Computed values

Task: estimate the hybrid DFT (HSE06) result for a Si dangling bond (backed by three Si) with added OH near the interface of nitrided SiO2 on Si(001) (depth in Si = 1.4 Å, relative to interface 1) (remark: one site in one model; shallow levels aren't counted; a lower structure may be missing).
Answer: charge state stable for all Fermi levels in the Si band gap 0.00 e